When a (001)-oriented surface of VTe2 (vanadium ditelluride) [C2/m] is calculated with r2SCAN+rVV10, the surface energy per unit area is 0.2 J/m².
We ran r2SCAN on intermetallic ZrNbRh6 [P63/mmc] and found that its magnetic moment is 0.0 μ_B/atom.
When dysprosium molybdenum oxide (Dy2Mo3O12) [P-421m] is calculated with r2SCAN, the V/N is 17 Å³/atom.
We ran HSE06+D3 on 2H-zinc sulfide and found that its magnetic moment is 0.0 μ_B/atom.
When cubic silicon nitride is calculated with r2SCAN, the magnetic moment is 0.0 μ_B/atom.
When Na3La2B3O9 [Amm2] is calculated with r2SCAN, the calculated smallest direct band-gap energy E_g,dir is 4.42 eV.
We ran r2SCAN+rVV10 on the W2Nb3Si3C(10-1) surface [C2/m] and found that its surface energy per unit area is 2.5 J/m².
When the PbP2N4(110) surface [Pna21] is calculated with r2SCAN+rVV10, the surface energy per unit area is 1.2 J/m².
When Mo16Ru19Ir18Zn27 [Amm2] is calculated with r2SCAN, the E_f is -0.2 eV atom⁻¹.
We ran r2SCAN+rVV10 on titanium iron silicide (Ti2Fe3Si) [Immm] and found that its G is 157 GPa and its tensile modulus is 386 GPa.
When the Ga16Zn5Ge3As24(101) surface [P2] is calculated with r2SCAN, the surface energy per unit area is 0.9 J/m².
We ran HSE06 on double perovskite NbLuBa2O6 and found that its calculated smallest direct band-gap energy E_g,dir is 4.59 eV, its calculated band gap including spin-orbit coupling is 4.56 eV, its calculated density is 7.21 g/cm^3 and its decomposition energy (negative if stable) is -59 meV per atom.
When TaTi4C2N3 [Immm] is calculated with r2SCAN, the magnetic moment is 0.0 μ_B/atom.
We ran r2SCAN on NbHf2Ba3KO10 [Amm2] and found that its area-averaged γ of the equilibrium crystal shape (ECS) is 0.62 J/m², its largest {hkl} Wulff area fraction is 60 % and its degree of flatness of the equilibrium particle shape is 2.66.
We ran r2SCAN on WC-type vanadium nitride and found that its E_f is -1.4 eV atom⁻¹. As measured, VN (B1, Fm-3m) has a formation enthalpy of -217.3 kJ/mol.
We ran the study of doping limits (r2SCAN, against HSE06's band edges) on AgCuHgSiSe4 [I-4] and found that its n-type doping limit (E_CBM − E_F) is 0.08 eV and its p-type pinning energy relative to the VBM is 0.47 eV.
We ran r2SCAN on vanadium molybdenum oxide (VMo2O6) [P42/mnm] and found that its maximum local magnetic moment is 1.14 Bohr magnetons, its magnetization is 0.00 T, its abs(P(E_F)) is 0.00 % and its lowest energy among non-FM spin configurations, referenced to FM is -21 meV per magnetic atom.
When Rb2KHgInTeS3 [P21/c] is calculated with r2SCAN, the magnetic moment is 0.0 μ_B/atom.
When rubidium strontium chloride (Rb4SrCl6) [R-3c] is calculated with r2SCAN+rVV10, the calculated bandgap energy is 5.6 eV.
When Hf4CuBi2S11Cl [P21/m] is calculated with PBEsol, the G is 17 GPa and the tensile modulus is 41 GPa.
We ran r2SCAN+rVV10 on ThYAsTe2 [P21/m] and found that its calculated density is 6.54 g/cm^3, its decomposition energy (negative if stable) is 103 meV per atom and its energy of cohesion is 5.25 eV atom⁻¹.
We ran r2SCAN+rVV10 on niobium indium carbide (Nb2In2C) [P-3m1] and found that its calculated density is 8.19 g/cm^3, its decomposition energy (negative if stable) is 111 meV per atom, its energy of cohesion is 5.63 eV atom⁻¹ and its total density of states (TDOS) at E_F is 0.71 per eV per atom.
When calcium copper selenide (CaCu2Se2) [P-3m1] is calculated with r2SCAN, the V/N is 19 Å³/atom.
When Na2Si25C24H15I [P1] is calculated with r2SCAN, the V/N is 12 Å³/atom.